formula	space group	system	functional	remark	E_form [eV]
Si7C4Ge3	No. 1	neutral interstitial Li, 28-site supercell, all Δμ = 0 relative to the elemental phases	PBEsol	-	0.8
HgMnF6	No. 148	neutral Hg vacancy, 32-site supercell, all Δμ = 0 relative to the elemental phases	r2SCAN	-	6.0
CsFeF3	No. 221	neutral Cs vacancy, 35-site supercell, all Δμ = 0 relative to the elemental phases	PBEsol	-	2.3
Pt3Pd4Au	C2/m	neutral Pt vacancy (next to 8 Pd and 4 Pt), 32-atom cell, from the pure elements	OFR2	doubtful: it includes the strain energy of another functional's geometry	1.5
Ag4Al3	P1	neutral B interstitial, 28-atom cell, Al-rich	PBEsol	-	1.1
WTi3Mo2C6	No. 12	neutral C vacancy (next to 1 Mo, 3 Ti and 2 W), 36-site supercell, all Δμ = 0 relative to the elemental phases	r2SCAN	-	0.2
TaPt4Zn3	No. 123	neutral Pt vacancy (next to 4 Pt, 4 Ta and 4 Zn), 32-site supercell, all Δμ = 0 relative to the elemental phases	MACE-MPA-0 (machine-learned potential)	-	2.3
Ni3Ag3Sn2	No. 25	neutral Ni vacancy (site 1 of 2), 32-site supercell, all Δμ = 0 relative to the elemental phases	PBEsol	-	0.4
ScInN2	No. 15	neutral interstitial Li, 32-site supercell, all Δμ = 0 relative to the elemental phases	r2SCAN+D3(BJ)-ATM	-	3.3
Ba2Pt6SnGe	No. 12	neutral Ge self-interstitial, 30-site supercell, all Δμ = 0 relative to the elemental phases	PET-OMat-S (machine-learned potential)	-	-0.1
Y3In3TiS8	No. 166	neutral interstitial H, 30-site supercell, all Δμ = 0 relative to the elemental phases	r2SCAN	-	1.3
hcp barium	-	neutral interstitial He, 36-site supercell, all Δμ = 0 relative to the elemental phases	r2SCAN	-	0.7